{"formula": "BaCuFSe", "sg": "P4/nmm", "case": "Se vacancy", "xc": "HSE06", "transition level above valence band (+2/0) [eV]": 0.63, "transition level below conduction band (+2/0) [eV]": 1.92, "transition level above valence band (0/-1) [eV]": 2.07, "transition level below conduction band (0/-1) [eV]": 0.47, "transition level above valence band (-1/-2) [eV]": 2.29, "transition level below conduction band (-1/-2) [eV]": 0.26}
{"formula": "CdCu2S3SeSi", "sg": "Cm", "case": "substitutional P impurity at the Si site", "xc": "r²SCAN with HSE06 band edges", "zero phonon line (hole capture at charge 0) [eV]": 1.59, "relaxation energy (hole capture at charge 0) [eV]": 0.45, "mean phonon energy (hole capture at charge 0) [meV]": 26, "lower bound on the Huang Rhys factor (hole capture at charge 0)": 17.1, "classical barrier to nonradiative capture (hole capture at charge 0) [eV]": 0.74, "emission peak if radiative (hole capture at charge 0) [eV]": 1.15}
{"formula": "MgO5Te2", "sg": "Pbcn", "case": "(0 0 1) slab, terminated by Te over O", "xc": "r2SCAN", "surface energy [J/m2]": 0.4}
{"formula": "defect chalcopyrite CdAl2Te4", "sg": "I-4", "case": "Te vacancy", "xc": "HSE06", "transition level above valence band (+2/0) [eV]": 0.84, "transition level below conduction band (+2/0) [eV]": 1.74, "transition level above valence band (0/-1) [eV]": 1.68, "transition level below conduction band (0/-1) [eV]": 0.89, "transition level above valence band (-1/-2) [eV]": 1.84, "transition level below conduction band (-1/-2) [eV]": 0.73}
{"formula": "bixbyite O3Y2", "case": "O vacancy next to a substitutional F impurity at the O site", "xc": "PBE0", "remark": "at or just beyond a band edge in HSE06", "transition level above valence band (-2/-3) [eV]": 6.17, "transition level below conduction band (-2/-3) [eV]": 0.21}
{"formula": "CrB-type BNi", "case": "(1 1 0) slab, terminated by Ni over B", "xc": "r2SCAN", "tensile surface stress averaged over directions [N/m]": 1.7}
{"formula": "Mg3TeO6", "sg": "R-3", "case": "interstitial O", "xc": "HSE06", "transition level above valence band (+2/+1) [eV]": 0.77, "transition level below conduction band (+2/+1) [eV]": 4.33, "transition level above valence band (+1/0) [eV]": 1.15, "transition level below conduction band (+1/0) [eV]": 3.95, "transition level above valence band (0/-2) [eV]": 3.48, "transition level below conduction band (0/-2) [eV]": 1.62}
{"formula": "Ca2O8Zr3", "sg": "C2/m", "case": "(1 0 0) slab, terminated by Ca over 2 O, from the bulk band edges", "xc": "r2SCAN", "ionization energy [eV]": 4.6}
{"formula": "Mg2BrCl3", "sg": "R-3m", "case": "interstitial Mg, in the growth that favours it most", "xc": "r²SCAN+rVV10 with HSE06 band edges", "remark": "further charges may be stable", "formation energy with Fermi level in mid gap [eV]": -0.23}
{"formula": "BaO10Sc2Si3", "sg": "P2_1/m", "case": "substitutional N impurity at the O site, site 4f at 0.46 0.14 0.17, in the growth that favours it most", "xc": "r²SCAN with HSE06 band edges", "remark": "further charges may be stable", "formation energy with Fermi level at valence band top (charge 0) [eV]": 2.27, "formation energy with Fermi level at valence band top (charge -1) [eV]": 4.76}
{"formula": "double perovskite Ba2YSbO6", "sg": "Fm-3m", "case": "(111) surface, ending in half a plane of Y over BaO3, from the bulk band edges", "xc": "r2SCAN", "electron affinity [eV]": -1.6}
{"formula": "Si", "case": "diffusion of interstitial In, q=+1", "xc": "HSE06", "migration barrier (in all three dimensions) [eV]": 1.26}
{"formula": "CuKS", "sg": "Pnma", "case": "S vacancy", "xc": "r²SCAN+rVV10 with HSE06 band edges", "remark": "further charges may be stable", "unpaired electrons (charge +1)": 1, "unpaired electrons (charge 0)": 0.00}
{"formula": "alpha-P4Ru", "case": "(0 0 1) slab, terminated by 2 P over P, from the bulk band edges", "xc": "HSE06", "ionization energy [eV]": 5.9}
{"formula": "baddeleyite (O2Zr)", "case": "substitutional Cl impurity at the O site next to a substitutional Ca impurity at the Zr site", "xc": "PBE0", "binding energy (positive if they attract) (Ca_Zr(-2) + Cl_O(+1) → Ca_Zr–Cl_O(-1)) [eV]": 0.95, "binding energy (positive if they attract) (Ca_Zr(-2) + Cl_O(0) → Ca_Zr–Cl_O(-2)) [eV]": 0.76}
{"formula": "CInZr2 MAX phase", "case": "(10-10) slab, terminated by In (out of Zr2In) over 2 Zr (out of Zr2In) and 2 C", "xc": "r2SCAN", "surface energy [J/m2]": 1.8}